Relaxed structures from a DFT study of these cases:
- cleavage on the (100) plane of AlSb (F-43m)
- the (100) surface of AlSb (F-43m)

They can include metastable forms, forms that only their symmetry keeps from distorting, and reference structures, such as a clean host or a free molecule. Many lattices were held, and may come from another functional. Learned potentials proposed many of the starting structures, and made any amorphous part.

A slab (6 Al and 6 Sb atoms), relaxed in r2SCAN with the first 4 atoms held:
12
Lattice="4.3669 0 0 0 4.3669 0 0 0 29.5" pbc="T T F"
Sb 2.183 0 12.426
Al 2.183 2.183 13.97
Sb 0 2.183 15.514
Al 0 0 17.057
Sb 2.183 0 6.233
Al 2.183 2.183 7.771
Sb 0 2.183 9.348
Al 0 0 10.867
Sb 2.183 0 18.612
Al 2.183 2.183 20.144
Sb 0 2.183 21.702
Al 0 0 23.35

A slab (6 Al and 6 Sb atoms, net moment 1.3 μB), relaxed in r2SCAN with the first 4 atoms held:
12
Lattice="4.3669 0 0 0 4.3669 0 0 0 29.5" pbc="T T F"
Sb 2.183 0 12.426
Al 2.183 2.183 13.97
Sb 0 2.183 15.514
Al 0 0 17.057
Sb 2.183 0 6.23
Al 2.183 2.183 7.77
Sb 0 2.183 9.349
Al 0 0 10.864
Sb 2.183 0 18.618
Al 2.183 2.183 20.147
Sb 0 2.183 21.728
Al 0 0 23.254

A slab (6 Al and 6 Sb atoms), relaxed in r2SCAN with the first 4 atoms held:
12
Lattice="4.3669 0 0 0 4.3669 0 0 0 29.5" pbc="T T F"
Sb 2.183 4.366 12.426
Al 2.183 2.182 13.97
Sb 0 2.182 15.514
Al 0 4.366 17.057
Sb 2.198 4.366 6.229
Al 2.186 2.182 7.768
Sb 0.003 2.182 9.348
Al 0 4.366 10.863
Sb 2.181 4.366 18.606
Al 2.21 2.182 20.173
Sb 4.33 2.182 21.912
Al 1.747 4.366 21.866

A slab (12 Al and 12 Sb atoms), relaxed in r2SCAN with the first 8 atoms held:
24
Lattice="4.3669 -4.3669 0 4.3669 4.3669 0 0 0 29.5" pbc="T T F"
Sb 2.183 0 12.426
Sb 6.55 0 12.426
Al 2.183 -2.183 13.97
Al 2.183 2.183 13.97
Sb 4.367 -2.183 15.514
Sb 4.367 2.183 15.514
Al 0 0 17.057
Al 4.367 0 17.057
Sb 2.188 0 6.226
Sb 6.555 0 6.226
Al 2.184 -2.183 7.766
Al 2.184 2.183 7.766
Sb 4.367 -2.183 9.345
Sb 4.367 2.183 9.345
Al 0 0 10.862
Al 4.367 0 10.862
Sb 2.181 0 18.608
Sb 6.548 0 18.608
Al 2.216 -2.183 20.176
Al 2.216 2.183 20.176
Sb 4.334 -2.183 21.915
Al 1.748 0 21.871
Al 6.114 0 21.871
Sb 4.334 2.183 21.915

A slab (24 Al and 24 Sb atoms), relaxed in r2SCAN with the first 16 atoms held:
48
Lattice="8.7337 0 0 0 8.7337 0 0 0 29.5" pbc="T T F"
Sb 2.183 0 12.426
Sb 6.55 0 12.426
Sb 2.183 4.367 12.426
Sb 6.55 4.367 12.426
Al 2.183 2.183 13.97
Al 6.55 2.183 13.97
Al 2.183 6.55 13.97
Al 6.55 6.55 13.97
Sb 0 2.183 15.514
Sb 4.367 2.183 15.514
Sb 0 6.55 15.514
Sb 4.367 6.55 15.514
Al 0 0 17.057
Al 4.367 0 17.057
Al 0 4.367 17.057
Al 4.367 4.367 17.057
Sb 2.185 0 6.24
Sb 6.552 0 6.24
Sb 2.185 4.367 6.24
Sb 6.552 4.367 6.24
Al 2.183 2.183 7.777
Al 6.549 2.183 7.777
Al 2.183 6.55 7.777
Al 6.549 6.55 7.777
Sb -0.001 2.183 9.354
Sb 4.366 2.183 9.354
Sb -0.001 6.55 9.354
Sb 4.366 6.55 9.354
Al 0 0 10.866
Al 4.367 0 10.866
Al 0 4.367 10.866
Al 4.367 4.367 10.866
Sb 2.181 0 18.604
Sb 6.548 0 18.604
Sb 2.181 4.367 18.604
Sb 6.548 4.367 18.604
Al 2.217 2.183 20.17
Al 6.584 2.183 20.17
Al 2.217 6.55 20.17
Al 6.584 6.55 20.17
Al 1.749 0 21.865
Al 6.116 0 21.865
Sb 4.336 2.183 21.905
Sb 8.703 2.183 21.905
Al 1.749 4.367 21.865
Al 6.116 4.367 21.865
Sb 4.336 6.55 21.905
Sb 8.703 6.55 21.905

A slab (24 Al and 24 Sb atoms), relaxed in r2SCAN with the first 12 atoms held:
48
Lattice="8.7337 0 0 0 8.7337 0 0 0 31" pbc="T T F"
Sb 0.002 2.183 13.97
Sb 4.369 2.183 13.97
Sb 0.002 6.55 13.97
Sb 4.369 6.55 13.97
Al 0.002 0 15.514
Al 4.369 0 15.514
Al 0.002 4.367 15.514
Al 4.369 4.367 15.514
Sb 2.185 0 17.057
Sb 6.552 0 17.057
Sb 2.185 4.367 17.057
Sb 6.552 4.367 17.057
Al 2.185 1.265 7.487
Al 2.185 7.466 7.481
Sb 4.608 2.177 7.66
Sb 8.497 2.177 7.66
Sb 4.606 6.554 7.657
Sb 8.499 6.554 7.657
Al 6.552 8.731 7.804
Al 4.443 4.367 9.286
Al 8.662 4.367 9.286
Al 0.106 8.732 9.368
Al 4.265 8.732 9.368
Sb 2.185 4.366 10.764
Sb 6.552 0 10.88
Sb 6.552 4.366 10.899
Sb 2.185 0.001 11.013
Al 6.552 2.198 12.438
Al 2.185 2.264 12.443
Al 2.185 6.471 12.439
Al 6.552 6.536 12.434
Al 2.185 6.551 18.517
Al 6.552 6.549 18.594
Al 2.185 2.187 18.704
Al 6.552 2.189 18.657
Sb 0.051 6.563 20.016
Sb 4.32 6.563 20.016
Sb 4.404 2.195 20.291
Sb 8.7 2.195 20.291
Al 0.034 4.531 21.742
Al 4.337 4.531 21.742
Al 0.03 8.599 21.743
Al 4.341 8.599 21.743
Al 2.185 2.193 22.973
Sb 6.552 5.147 23.195
Sb 6.552 8 23.207
Sb 2.185 4.688 23.402
Sb 2.185 8.433 23.4

A slab (24 Al and 24 Sb atoms, net moment 0.7 μB), relaxed in r2SCAN with the first 12 atoms held:
48
Lattice="8.7337 0 0 0 8.7337 0 0 0 31" pbc="T T F"
Sb 0.002 2.183 13.97
Sb 4.369 2.183 13.97
Sb 0.002 6.55 13.97
Sb 4.369 6.55 13.97
Al 0.002 0 15.514
Al 4.369 0 15.514
Al 0.002 4.367 15.514
Al 4.369 4.367 15.514
Sb 2.185 0 17.057
Sb 6.552 0 17.057
Sb 2.185 4.367 17.057
Sb 6.552 4.367 17.057
Al 2.185 1.259 7.493
Al 2.185 7.456 7.493
Sb 4.607 2.174 7.659
Sb 8.498 2.174 7.659
Sb 4.606 6.538 7.659
Sb 8.498 6.538 7.659
Al 6.552 8.723 7.771
Al 4.438 4.357 9.29
Al 8.667 4.357 9.29
Al 0.095 8.723 9.363
Al 4.276 8.723 9.363
Sb 2.185 4.359 10.775
Sb 6.552 4.36 10.9
Sb 6.552 8.728 10.881
Sb 2.185 8.728 11.001
Al 6.552 2.192 12.436
Al 2.185 2.252 12.44
Al 2.185 6.471 12.437
Al 6.552 6.532 12.432
Al 2.185 6.551 18.517
Al 6.552 6.548 18.59
Al 2.185 2.185 18.7
Al 6.552 2.188 18.652
Sb 0.048 6.578 20.019
Sb 4.323 6.578 20.019
Sb 4.405 2.185 20.285
Sb 8.7 2.185 20.285
Al 0.071 4.519 21.711
Al 4.3 4.519 21.711
Al 0.006 8.596 21.764
Al 4.365 8.596 21.764
Al 2.185 2.169 22.988
Sb 6.552 5.196 23.077
Sb 6.552 8.044 23.287
Sb 2.185 4.67 23.408
Sb 2.185 8.414 23.403

A slab (12 Al and 12 Sb atoms), relaxed in r2SCAN with the first 8 atoms held:
24
Lattice="0 4.3669 0 -8.7337 0 0 0 0 29.5" pbc="T T F"
Sb -6.55 0 12.426
Sb -2.183 0 12.426
Al -6.55 2.183 13.97
Al -2.183 2.183 13.97
Sb -4.367 2.183 15.514
Sb 0 2.183 15.514
Al -4.367 0 17.057
Al 0 0 17.057
Sb -6.553 0 6.226
Sb -2.186 0 6.226
Al -6.554 2.183 7.765
Al -2.187 2.183 7.765
Sb -4.371 2.183 9.346
Sb -0.004 2.183 9.346
Al -4.367 0 10.861
Al 0 0 10.861
Sb -6.551 0 18.606
Sb -2.185 0 18.606
Al -6.518 2.183 20.172
Al -2.151 2.183 20.172
Al -6.987 0 21.865
Al -2.62 0 21.865
Sb -4.399 2.183 21.909
Sb -0.032 2.183 21.909

A slab (12 Al and 12 Sb atoms), relaxed in r2SCAN with the first 8 atoms held:
24
Lattice="0 4.3669 0 -8.7337 0 0 0 0 29.5" pbc="T T F"
Sb -6.55 4.363 12.426
Sb -2.183 4.363 12.426
Al -6.55 2.18 13.97
Al -2.183 2.18 13.97
Sb -4.367 2.18 15.514
Sb 0 2.18 15.514
Al -4.367 4.363 17.057
Al 0 4.363 17.057
Sb -5.777 4.363 6.279
Sb -2.946 4.363 6.275
Al -6.345 2.18 7.76
Al -2.387 2.18 7.76
Sb 0 2.18 9.114
Sb -4.367 2.18 9.535
Al -0.001 4.363 10.752
Al -4.366 4.363 10.963
Sb -6.55 4.363 18.62
Sb -2.184 4.363 18.628
Al -2.184 2.18 20.139
Al -6.547 2.18 20.215
Sb -4.278 2.18 21.801
Sb -0.085 2.18 21.794
Al -5.319 4.363 22.743
Al -7.79 4.363 22.75

A slab (12 Al and 12 Sb atoms, net moment 1.6 μB), relaxed in r2SCAN with the first 8 atoms held:
24
Lattice="0 4.3669 0 -8.7337 0 0 0 0 29.5" pbc="T T F"
Sb -6.55 4.363 12.426
Sb -2.183 4.363 12.426
Al -6.55 2.18 13.97
Al -2.183 2.18 13.97
Sb -4.367 2.18 15.514
Sb 0 2.18 15.514
Al -4.367 4.363 17.057
Al 0 4.363 17.057
Sb -5.764 4.363 6.279
Sb -2.942 4.363 6.266
Al -6.338 2.18 7.763
Al -2.386 2.18 7.76
Sb -8.73 2.18 9.112
Sb -4.361 2.18 9.538
Al 0 4.363 10.756
Al -4.367 4.363 10.969
Sb -6.546 4.363 18.607
Sb -2.189 4.363 18.62
Al -2.181 2.18 20.143
Al -6.568 2.18 20.156
Sb -0.04 2.18 21.726
Sb -4.31 2.18 21.784
Al -5.569 4.363 22.538
Al -8.051 4.363 23.062

A slab (12 Al and 12 Sb atoms), relaxed in r2SCAN with the first 6 atoms held:
24
Lattice="4.3669 -4.3669 0 4.3669 4.3669 0 0 0 31" pbc="T T F"
Sb 4.367 -2.18 13.969
Sb 4.367 2.187 13.969
Al 4.367 -4.363 15.513
Al 4.367 0.003 15.513
Sb 2.184 0.003 17.057
Sb 6.55 0.003 17.057
Sb 4.057 -2.18 7.66
Sb 4.695 2.187 7.662
Al 2.193 2.187 7.896
Al 0.005 0.004 9.301
Al 4.372 0.003 9.301
Sb 2.187 0.017 10.881
Sb 6.554 -0.01 10.881
Al 2.184 -2.18 12.418
Al 6.551 -2.18 12.432
Al 2.185 -2.18 18.594
Al 6.551 -2.18 18.608
Sb 4.355 -2.18 20.146
Sb 4.381 2.187 20.144
Al 4.368 -4.364 21.724
Al 4.368 0.004 21.724
Al 2.186 -2.18 23.139
Sb 6.551 -0.316 23.364
Sb 2.184 0.323 23.364
